TASK run on Ga vacancy near the Al2O3/Ga-terminated GaAs(001) interface, 9.0 Å into the GaAs from interface 2, the lower cation-terminated (001) face of GaAs against Al2O3, at a site bonded to 4 As (remark: one site in one model; a metastable level in HSE06; the same calculation in HSE06 missed its lab check) finished: -1/-2 CTL relative to the GaAs VBM = 0.38 eV
HISS run on •As≡Ga3 dangling bond with an added Cl, near the interface of HfO2 on GaAs(110), 1.1 Å into the GaAs from interface 2, the lower (110) face of GaAs against HfO2 (remark: one site in one model; a lower structure may be missing; the passivant doesn't stay bonded at the defect; the defect moves or rebonds away from this site; its depth differs with its charge; the same calculation in HSE06 missed its lab check) finished: -1/-2 CTL relative to the GaAs VBM = 0.67 eV
HISS run on V_As near the interface of coherently strained In0.5Ga0.5P on GaAs(001), 7.7 Å into the GaAs from interface 1, at a site bonded to 4 Ga (remark: one site in one model; a metastable level in HSE06; the defect moves or rebonds away from this site; not converged with the cell's size; the same calculation in HSE06 missed its lab check) finished: -1/-2 CTL relative to the GaAs VBM = 1.25 eV, -2/-3 CTL relative to the GaAs VBM = 0.81 eV